Computed values

According to r2SCAN+rVV10, TlIClF (P2<sub>1</sub>/m) has a low-frequency dielectric constant of 12.